First-principles data

Compound  System  Functional  Remark  Vertical level above valence band of GaAs (charge 0 to -1) [eV]  Relaxation energy after the vertical transition (charge 0 to -1) [eV]  Vertical level above valence band of GaAs (charge -1 to 0) [eV]  Relaxation energy after the vertical transition (charge -1 to 0) [eV]  Mass-weighted displacement ΔQ between the charge states (0/-1) [amu^½ Å]
Ga vacancy near the GaAs(110)/HfO2 interface  1.1 Å into the GaAs from interface 2, the lower (110) face of GaAs against HfO2, at a site bonded to 3 As + 1 O  HSE  one site in one model; the defect moves or rebonds away from this site; this method missed its lab check  0.47  0.39  -0.15  0.22  4.5